Crystal	System	Theory	¹¹B quadrupolar coupling constant CQ [MHz]	Nuclear quadrupole coupling asymmetry η	Atomic spin population (Voronoi partitioning) [electrons]	Spin-up minus spin-down s occupation in the atom's PAW sphere [electrons]	net p-electron spin within the atom's projector augmented-wave sphere [electrons]
c-boron nitride	Be-C pair (Be_B–C_N), charge -1, spin 1/2, about C3v symmetry, nucleus: B with 4 N at 1.53 to 1.58 Å, 4.08 Å from the atom with the most spin, mean of 3 alike	HSE06	-0.42	0.18	0.005	0.001	0.004